DFT results

When chalcopyrite silver aluminum selenide (I-42d) is calculated with r2SCAN+D3, the formation energy is -0.71 eV per atom. When L12 HfRh3 is calculated with rev-vdW-DF2, the formation energy is -0.75 eV per atom. When rutile (titanium dioxide) is calculated with MACE-MPA-0 (a learned potential that was trained on PBE), at its own relaxed structure and not DFT's, the formation energy is -2.94 eV per atom. Measurements on it find a formation enthalpy of -944 kJ/mol (rutile, 298 K). We ran revPBE on Cs2CuNbSe4 (Fddd) and found that its formation energy is -0.99 eV per atom.